YOs2Al2B [P4/mmm] by HSE06 hybrid DFT => volume per atom 16 Å3/atom
Ge2Si [I41/amd], -1% biaxial strain in the (110) plane by GFN1-xTB (tight binding) => computed direct band gap 0.319 eV
SnMgAgNaS4 [I-4] by DFT (PBEsol) => CBM effective mass 0.24 m_0
AlIn3AsSb3 [Pm] by r2SCAN meta-GGA => ⟨d⟩ from the Al site to its 4 NNs 2.664 Å
CdAg2SiSe4 [I-42m], +0.5% uniaxial strain along [001] by DFT (PBEsol) => computed energy gap 0.3 eV
ordered Ba0.5Sr0.5F [C2/m] by BLYP => highest Γ-point phonon frequency of the simulation cell 288.0 cm⁻¹
CdO [Fm-3m], -1.6% uniaxial strain along [001] by DFT (PBEsol) => wavenumber of the lowest-lying optical phonon at the Brillouin zone centre (negative if imaginary) 235.4 cm⁻¹
AlGa3P2Sb2 [Cmm2] by HSE06 hybrid DFT => computed energy gap 1.0 eV
NiIrLaCa [Amm2] by r2SCAN meta-GGA => volume per atom 23 Å3/atom
ordered PbSe0.8Te0.2 [R-3m], at 6 GPa by HISS => volume per atom 27 Å3/atom
Cu2Te2S [C2/m], on the lattice of Ag2Te2S by DFT (PBEsol) (remark: doubtful: a control may not isolate what it is meant to, or may not be quite as described) => DOS near EF (about ±0.2 eV) 0.530 states/eV per atom
W2SO5 [P4mm], +0.5% biaxial strain in the (110) plane by MACE-MPA-0 (machine-learned potential) (remark: doubtful: it relaxed to a cell whose proportions differ from the given one's by over 8%; without LO-TO splitting) => highest Γ-point phonon frequency 998 cm⁻¹
TiRhZn [C2/c] by HSE06 hybrid DFT => K0 164 GPa
Li2NaTaS4 [P-42m] by GW (G₀W₀@HSE06) => computed direct band gap 6.002 eV
Bi2RbNaTe4 [C2] by PBEsol+D3(BJ) => harmonic mean of the directional hole effective masses 0.792 m_0
CTe2 [Pa-3] by rSCAN => computed direct band gap 1.747 eV
TlSeO3F [P2_1/m] by N12 => mean high-frequency relative permittivity 3.948, n_avg (long-wavelength limit, mean over directions) 1.987
Nb2SiP [P4mm] by DFT (PBEsol) => Debye temperature from elastic constants 492.6 K
CoMo2B2 [Immm] by BEEF-vdW => volume per atom 10 Å3/atom
MoWNb [P3m1] by r2SCAN meta-GGA => ρλ figure of merit for basal-plane transport 8.029 10⁻¹⁶ Ω m², ρ0λ along c 7.838 10⁻¹⁶ Ω m²
AuTlBr4 [C2/m], -0.75% biaxial strain in the (010) plane by rVV10 => ΔE vs. the undeformed cell 0.384 meV/atom, avg. in-plane stress (+ = tension) -0.250 GPa
CuTa3 [P4/mmm] by DFT-LDA => DOS near EF (about ±0.2 eV) 0.972 states/eV per atom, avg. Fermi velocity vF 3.492 10⁵ m/s
Mg2In2S3Te2 [P-3m1] by MACE-MPA-0+D3(BJ) (machine-learned potential) => second-order elastic constant C44 10.82 GPa, Poisson's ratio from the Hill-averaged bulk and shear moduli 0.294
AuAgCo4Hf2 [I4/mmm] by DFT (PBEsol) => DOS near EF (about ±0.4 eV) 0.750 states/eV per atom, spin polarisation of the electronic states near the Fermi level -58.50 %, polycrystalline shear modulus in the Voigt-Reuss-Hill approximation 102.2 GPa, VRH Young's modulus 261.7 GPa, highest Γ-point phonon frequency of the simulation cell 249.8 cm⁻¹, largest atomic spin magnetic moment 0.517 μB